## rhombohedral SrMn(CO$_3$)$_2$ (R$\bar{3}$, No. 148)
r²SCAN+U results
distance to the next valence band of its spin: 0.00 eV

## KCo3Fe(PO4)3 (Pnnm)
r²SCAN+U results
distance to the next valence band of its spin: 0.00 eV
distance to the valence top of the other spin: 0.83 eV